Computed values

LDA gives Bi3AsSe6 [Cm] (remark: doubtful: the gap is so narrow that the bands may be inverted) a mean electron mass of 0.28 m_e. PBEsol gives A-type scandium oxide (11-20) (slab thickness = 10.1 Å) an electron affinity of 1.81 eV. PBE+D3(BJ) gives Bi3SbSe3Te3 [Pm] a mean spacing of the layers of 9.904 Å. In experiments on bulk Al2O3 (hR10, R-3c), the band gap is 8.7 eV (ceramic, >99% purity). HSE06@PBE predicts that the (11-20) surface of Al2O3 (alumina) [R3m] (slab thickness = 7.6 Å) has a calculated band gap of 4.86 eV. LDA predicts that Cd4S3O [Pm-3m] has a volume of 17.5 Å³/atom. In the lab, ZnS (phase not stated) shows an ionisation energy of 7.5 eV (photothreshold). LDA predicts that hexagonal zinc sulfide (11-20) (slab thickness = 11.3 Å) has an ionization energy of 6.32 eV. SevenNet-l3i5 (machine-learned potential) predicts that a neutral S vacancy in Li2CuS2 [P-4m2] (under -1.5% of biaxial strain in the (001) plane (on the ordered crystal's own axes), 30-atom cell, from the pure elements) has a defect formation energy of 0.32 eV. PBE predicts that NiPb3P4 [I-42m] has a density of states within about 0.2 eV of the Fermi level of 0.287 states/eV per atom, a shear modulus (Hill average) of 20.21 GPa, a Young's modulus (Hill average) of 53.73 GPa, an elastic constant C11 of 70.16 GPa, an elastic constant C12 of 43.09 GPa and an elastic constant C13 of 43.67 GPa.